Formula, Symmetry, Functional, Theoretical E_g [eV]
GaBAl6P8, P1, r2SCAN+D3(BJ), 1.7